We ran PBE on Hg1 O3 Pt1 in Cmcm (under 4 GPa) and found that its length of lattice vector a is 3.128 angstrom, its b-axis length is 10.53 angstrom, its c-axis length is 7.406 angstrom, its crystallographic density Dx is 12.09 g/cm3, its average nearest-neighbor distance ⟨dNN⟩ is 2.095 angstrom and its avg. NN distance at the Hg site (2 neighbors) is 2.384 angstrom.